Calculated properties

Si0.5Ge0.5(100)-(2×1), with one F on each dimer atom, etch step F2(g) → F (on a further Ge and a further Si) + F (on the site's neighbour Si), with the surface's Ge-Si parted (the first reaction of F2 near the Ge-Si back bond of (*Ge)(*Si)(*SiF)GeF), at a site with one Ge that starts bonded to F at 1.75, Si at 2.40, Si at 2.47 and Ge at 2.44 Å, 1.22 nm² cell
functional: r²SCAN+rVV10
remark: one random arrangement of the alloy
ΔZPE for reactant adsorption: 0.03 eV
zero-point term in the energy of reaction, referenced to the separated reactants: 0.05 eV

the reaction MoCp(CO)2(NO)* → Mo(cyclo[CCHCHCHCH])(CO)2(NO)* + H* on Mo(110) precovered with 6.8 O per nm², 1.75 nm² cell
functional: optB88-vdW//rev-vdW-DF2
remark: the same calculation in rev-vdW-DF2 missed its lab check on clean surfaces' barriers; an adsorbed state may be short-lived; the barrier may be too high, as the path starts above the reactants' lowest state
barrier height from the adsorbed reactant to the transition state: 1.82 eV

V_O in a-Sn-Zn-O (Sn:Zn = 1:2), averaged across sites
functional: DD-PBE0
remark: a learned potential made the glass; not checked against measurements; some of its traps are shallow in r2SCAN, and may ionise in a larger cell
transition level ε(0/+2) measured down from the CBM: 0.38 eV
energy separation EC − ET for the +2/0 transition, each charge state having made any downhill hop: 0.29 eV
thermodynamic +2/0 transition level measured down from the CBM, both charges on a single site: 0.55 eV

a-InGaZnO (In:Ga:Zn = 1:4:1), O atom (bonded to 3 Ga; 3.95 Å from the defect) at interstitial H (charge -1; as a hydroxyl; nearest metals Zn at 2.4 Å, Ga at 2.5 Å, In at 2.6 Å, Zn at 2.7 Å and Zn at 2.7 Å)
functional: r²SCAN
remark: such values missed their lab check; a learned potential made the glass; it may ionize in a larger cell; metals trap two of the electrons, and in HSE06 such forms are almost never as stable as charge +1
¹⁷O quadrupole coupling C_Q (eQV_zz/h): 4.24 MHz
quadrupolar asymmetry parameter ηQ: 0.43

NiSi2 (Fm-3m), Sc migration by the vacancy mechanism, starting from Sc on Ni's site and a vacancy of Ni, whose lowest pair has Sc moved to Si's site
functional: r²SCAN
remark: not checked against measurements; the host rearranges differently round the pair and the lone vacancy
solute–vacancy binding energy (positive = attractive): 1.95 eV

wurtzite AlN, Se-for-N substitution, spin state with total moment 0 μB for defect charge +1 and 1 μB for defect charge 0
functional: DD-r²SCAN
generalised configuration coordinate offset ΔQ between the +1 and 0 charge states: 2.03 amu^½ Å
maximum ionic displacement between the +1 and 0 charge states: 0.20 angstrom

Ga-on-Hf substitutional defect near the amorphous HfO₂/amorphous InGaZnO₄ heterointerface, d = 0.6 Å from interface 2 into a-HfO₂, local coordination 8 × O
functional: TASK
remark: one site in one model; a metastable level in HSE06; the glass itself may hold the carrier; the same calculation in HSE06 missed its lab check
thermodynamic transition level ε(0/-1) relative to the valence band maximum of amorphous InGaZnO₄: 0.68 eV

bare silicon (001) surface with a 2×1 reconstruction, band of the bend of SnH bonded to three Si (2 modes per cell) at the reacting site after the step GeH4(g) → GeH3* + H* (at the two atoms of one dimer (bare Si and bare Sn)), cell area 2.4 nm²
functional: r²SCAN+rVV10
remark: the product may have lower forms
position of the band's lowest-lying mode in the harmonic approximation: 454 cm^-1
highest harmonic normal-mode frequency within the band: 461 cm^-1

bare Ir(111), Cl atom (bonded to Nb) of intact adsorbed NbCl5, coverage 0.98 per nm²
functional: RPBE ΔSCF on r²SCAN+rVV10 geometries
remark: its lab check passed, but had no case like this; a charge-transfer final state, so the main line may lie higher
BE(Cl 2p3/2) relative to the Fermi edge with single-line experimental calibration: 197.74 eV

gas-phase ligand exchange between WCl₆ and Al(N(CH₃)₂)3 to form W(N(CH₃)₂)Cl₅ and Al(N(CH₃)₂)2Cl
functional: ωB97M-V//ωB97X-D3(BJ)
remark: not checked against measurements
enthalpy change of the reaction at 298 K: -123.9 kJ mol⁻¹
ΔrG(100 °C, 1 bar): -136.3 kJ mol⁻¹
ΔrG(200 °C, 1 bar): -139.5 kJ mol⁻¹
ΔrG(300 °C, 1 bar): -142.7 kJ mol⁻¹
ΔrG(400 °C, 1 bar): -145.9 kJ mol⁻¹

cleavage of the Si-O bond of Si(SiH₃)₃-OH, a cluster model of silicon, by H₂O in aqueous solution, microsolvated by 3 additional waters, in pure water, associative channel
functional: ωB97M-V/SMD//B3LYP-D4
remark: this method missed its lab check; the change with temperature is unreliable
free energy of activation ΔG_act (80 °C, max. rise from reactants or any prior minimum): 110.8 kJ mol⁻¹
log10 of the Eyring rate constant per bond (s⁻¹) in pure water at 80 °C: -3.5
free energy of activation ΔG_act (160 °C, max. rise from reactants or any prior minimum): 125.4 kJ mol⁻¹
log10 of the Eyring rate constant per bond (s⁻¹) in pure water at 160 °C: -2.2

Ga₂O₃(010) (β phase, bare surface), reaction GaCl3* + en(g) → GaCl3(en)* (en = ethylenediamine) at a top Ga atom (originally bonded to 3 O), 1.37 nm² surface cell
functional: r²SCAN+rVV10
remark: not checked against measurements; a state may be metastable; the surface is metastable, as it has a lower form
reaction energy of the ligand's uptake: -2.04 eV

wurtzite ZnO (P63mc), Ag on Zn's site next to Ga on Zn's site, charge +1, spin 1/2, about C1 symmetry, nucleus: O with 3 Zn at 1.97 to 1.99 Å and 1 Ag at 2.15 Å, 2.15 Å from the atom with the most spin
functional: r²SCAN on HSE06 geometries
¹⁷O nuclear quadrupole coupling e²Qq/h: -3.04 MHz
Voronoi spin population of the atom: 0.197 electrons

HfO₂:Nd (Pca2₁, 6.25% cation-site substitution, 1.56% of O sites vacant for charge balance), in-plane cell vectors of the polar phase's (111) plane scaled by +2% biaxial strain, own orientation of lowest energy, one special quasi-random Hf₃₀Nd₂O₆₃ cell
functional: r²SCAN+rVV10
remark: not checked against measurements
shortest edge length of the pseudo-cubic unit cell: 5.085 angstrom
intermediate axis length of the pseudocubic unit cell: 5.115 angstrom
largest pseudocubic lattice parameter: 5.301 angstrom

CaF₂ (Fm3̄m), O interstitial, at the global minimum of its migration energy profile
functional: PBEsol
remark: a rival form or path lies close; not checked against measurements
algebraically smallest eigenvalue of Pij, the elastic dipole tensor, in the 0 charge state (positive if the crystal expands): 3.2 eV
P2 (q = 0), elastic dipole tensor eigenvalue with P1 ≤ P2 ≤ P3 (positive for expansion): 5.6 eV
elastic dipole tensor, max. principal value (q = 0, > 0 for expansion): 5.6 eV

reaction Hf(CH3O)(MeCp)(CH3)* → Hf(MeCp)(CH3)* + CH3O* on Hf/N-terminated HfN(100)
functional: harmonic transition-state theory on r²SCAN+rVV10//rev-vdW-DF2
remark: the same calculation in rev-vdW-DF2 missed its lab check on barriers
log10 of the rate constant of the forward reaction in s⁻¹ at 200 °C: 0.9
log10 of the rate constant of the forward reaction in s⁻¹ at 300 °C: 3.0
log10 of the rate constant of the forward reaction in s⁻¹ at 400 °C: 4.4
log10 kb (s⁻¹ per site, unit coverages) at 300 °C: 5.0

monoclinic ZrO₂, Tc-for-Zr substitution, charge +2, spin 1/2, about C1 symmetry, nucleus: Zr with 7 O at 2.04 to 2.27 Å, 3.44 Å from the atom with the most spin
functional: DD-PBE0 on HSE06 geometries
remark: not checked against measurements
e²qQ/h (⁹¹Zr): -32.3 MHz

hydrogenated amorphous silicon carbide (a-SiC:H, 42 at.% H, Si₄₀C₄₄H₆₀ cell), reaction Si-C + CH3OH → Si-OCH3 + H-C of one molecule with one Si-C bond, one representative site: d(Si–C) = 1.89 Å, attacked Si neighbors 4 C, leaving C neighbors 2 H + 2 Si, ∠Si–C–X = 105°, 107°, 115° from this bond
functional: PBE0-D3(BJ) on r²SCAN+rVV10 geometries
remark: barely checked against measurements; the glass is a bond-switching model; probably about 0.2 eV too low, to judge by coupled cluster on molecules; the highest of 2 saddles; a higher saddle may lie on the way
energy of the activated complex relative to the free gas and the bare glass: 3.37 eV
activation energy relative to the molecule's lowest-energy state next to the bond: 3.28 eV

the gas-phase dissociation Ru(acac)2(cod) → Ru(acac)2 + cod, acac: acetylacetonato, cod: 1,5-cyclooctadiene
functional: ωB97M-V//ωB97X-D3(BJ)
remark: not checked against measurements
dissociation energy at 0 K: 2.26 eV

rhombohedral YOF (R3̄m), Er-for-Y substitution, best-case growth conditions for incorporation, μ_Er = -8.12 eV and μ_Y = -8.27 eV with the elemental standard states as zero
functional: r²SCAN with HSE06 band edges
remark: the guest's 4f shell is frozen; not checked against measurements
formation energy at the VBM for charge state 0: 0.01 eV
formation energy at the VBM for charge state -1: 6.26 eV
formation energy at the VBM for charge state -2: 12.61 eV
formation energy (EF = Eg/2): 0.01 eV

a-InGaZnO (In:Ga:Zn = 10:1:1), O atom (bonded to 2 In, 1 Ga and 1 Zn; 2.98 Å from the defect) at an O vacancy holding one H (charge +1; as H on metal; the missing O was bonded to 3 In and 1 Ga; nearest metals Ga at 1.9 Å, In at 2.3 Å, In at 2.5 Å, In at 2.8 Å and In at 3.5 Å)
functional: r²SCAN
remark: not checked against measurements; a learned potential made the glass; without the cell's charged background, about 0.2 eV higher per unit of positive charge; with the core hole its sign may differ
initial-state O 1s core-level binding energy shift relative to the O average in the defect-free film: 0.77 eV
defect-induced initial-state shift in the O 1s binding energy of the same atom: 0.10 eV

amorphous In-Ga-Zn oxide (In:Ga:Zn = 1:1:2), Zn atom (with a share of the trapped electrons; neighbours O at 1.97, 2.03 and 2.08 Å; nearest metal Zn at 2.42 Å; 1.64 Å from the defect) at an O vacancy with one H 2.4 Å away (charge -1; as H on metal; the missing O was bonded to 1 In, 1 Ga and 2 Zn; the metals nearest to the vacant site are Zn at 1.5 Å, Zn at 1.6 Å, In at 2.0 Å, Ga at 3.0 Å and Ga at 3.6 Å)
functional: r²SCAN
remark: a learned potential made the glass; it may ionize in a larger cell; metals trap two of the electrons, and in HSE06 such forms are almost never as stable as charge +1; includes a lasting rearrangement of the glass
change in s-orbital occupation in the atomic sphere relative to the same atom in the defect-free structure: 0.07

hcp Co, diffusion of the Au_Co-V_Co complex, path: the lowest for long-range travel
functional: PBEsol
remark: a rival form or path lies close; the same calculation in RPBE missed its lab check
volume of migration, defined as +∂Em/∂p: 1.7 Å^3
biaxial strain sensitivity of the activation energy for migration, (001) plane, tension positive: -22 meV/%
lowest (signed) strain coefficient of the migration energy among orientations, under uniaxial tension along [100]: -45 meV/%
highest change in migration barrier per unit tensile strain over all orientations, uniaxial stress along [100]: 53 meV/%

HfZrO4 (Pc), Al on Zr's site next to C on O's site, polar orthorhombic phase, Hf and Zr in alternate (001) planes, charge 0, spin 1/2, on the O site with 1 Hf and 2 Zr at a mean 2.11 Å, about C1 symmetry, nucleus: Zr with 7 O at 2.11 to 2.29 Å, 3.09 Å from the atom with the most spin
functional: HSE06
remark: the isotropic part is numerically unsure by about 3 MHz; the isotropic part lacks core polarization
isotropic component of the ⁹¹Zr hyperfine tensor: -11.2 MHz

gaseous SiCl3(StBu), name: (tert-butanethiolato)trichlorosilane
functional: binary-encounter-Bethe (BEB) theory on G0W0 levels//ωB97X-D3(BJ)
remark: not checked against measurements
total electron-impact ionization cross section Q_ion(70 eV): 28.1 Å²
total electron-impact ionization cross section Q_ion(100 eV): 26.8 Å²
total electron-impact ionization cross section Q_ion(200 eV): 20.7 Å²
total electron-impact ionization cross section Q_ion(500 eV): 11.8 Å²
total electron-impact ionization cross section Q_ion(1000 eV): 7.08 Å²

α-cristobalite SiO₂(101) surface with 4.9 single silanol groups per nm², gain peak (mostly the O-H stretch of OH bonded to Si) in the infrared difference spectrum (after less before, reacting groups only, field normal to the surface, 20 cm-1 line width) of the step Si-O-H* + HfCl4 → Si-O-HfCl3* + HCl (earlier: SiCl4 binds at O-H and loses Cl as HCl, then H2O replaces the grafted group's Cl with OH, releasing HCl (three times)), cell area 1.6 nm²
functional: r²SCAN+rVV10
remark: not checked against measurements; the product may have lower forms
ΔIIR gained per cell (equal-height single line): 2.7 km/mol

Rh(CH₂CHCH₂)(CO)₂* + H* → Rh(CO)₂* + CH₃CHCH₂* reaction on Al/Rh-terminated RhAl(110) predosed to 7.9 H per nm², surface cell area 1.01 nm²
functional: rev-vdW-DF2
remark: this method missed its lab check on clean surfaces' barriers; the barrier may be too low, as DFT didn't follow the whole path; DFT didn't follow the whole path
activation barrier from reactants adsorbed at infinite separation: 0.81 eV

zinc-blende AlAs (F-43m), O on As's site next to a vacancy of Al, charge 0, C3v symmetry, local vibrational mode: the 3rd highest of 5, mostly of atoms other than the defect's O, 2-fold degenerate, in a phonon gap
functional: r²SCAN
remark: its lab check passed, but had no case like this; the ground state's spin is unsure
harmonic vibrational frequency: 312 cm^-1
harmonic mode frequency ω (64-site supercell, Brillouin zone sampled at one point): 313 cm^-1

gas-phase oxidative addition Ir(Me-amd)(CO) + H2 → IrH2(Me-amd)(CO), Me-amd: N,N'-dimethylacetamidinate
functional: transition-state theory with Eckart tunneling on CCSD(T)//ωB97X-D3(BJ)
remark: the same calculation in ωB97M-V missed its lab check on rates; in ωB97M-V at 300 °C it's limited by collisions, so only an upper bound; a lower saddle may exist; overstated, as the saddle lies below the reactants; may be far slower at low pressure; its basis overbinds saddles with such heavy atoms, so the barrier is probably too low
log₁₀ of the rate coefficient in cm³ molecule⁻¹ s⁻¹ at 100 °C in the high-pressure limit: -8.8
log₁₀ of the rate coefficient in cm³ molecule⁻¹ s⁻¹ at 200 °C in the high-pressure limit: -8.8
log₁₀ of the rate coefficient in cm³ molecule⁻¹ s⁻¹ at 300 °C in the high-pressure limit: -8.7
log₁₀ of the rate coefficient in cm³ molecule⁻¹ s⁻¹ at 400 °C in the high-pressure limit: -8.7

bare Ni(111) slab, surface Ni atom (bonded to 9 Ni, and to C of the adsorbate; 0.1 Å above the adsorbate-free surface's top heavy atom) beside the adsorbed product of the step ZnEt2 → ZnEt* + Et*, surface concentration Γ = 1.20 nm⁻²
functional: r²SCAN on r²SCAN+rVV10 geometries
remark: the product may have lower forms
initial-state Bader charge of Ni (no core hole): 0.10 e
Bader charge of Ni with the core hole (hole charge included): 0.25 e
Ni local magnetic moment (spin part, ground state): 0.59 μB
μ_spin(Ni) with the core hole: -0.02 μB

additional tungsten atom in the amorphous Zr₂Al₂O₇ matrix, defect charge +5, EF at mid-gap, mean over cells (lowest-energy site in each)
functional: r²SCAN+rVV10 on r²SCAN geometries
remark: not checked against measurements; a learned potential made the glass
insertion energy relative to bulk W: 1.67 eV
insertion energy relative to an isolated W atom: -6.69 eV

Y₂O₃ glass, one N2 molecule, most stable site in a single supercell, center 2.06 Å from the nearest unperturbed host atom, shortest guest–host distance d(N–O) = 2.49 Å, static
functional: r²SCAN+rVV10
remark: a learned potential made the glass; bonds of the glass change
harmonic vibrational frequency of the guest's highest mode with the glass atoms frozen: 2380 cm^-1
2nd highest harmonic vibrational wavenumber of the guest in the rigid glass: 320 cm^-1
3rd highest harmonic vibrational wavenumber of the guest in the rigid glass: 270 cm^-1
4th highest guest harmonic frequency in the frozen-host approximation: 250 cm^-1
5th highest guest harmonic frequency in the frozen-host approximation: 210 cm^-1
6th highest guest harmonic frequency in the frozen-host approximation: 170 cm^-1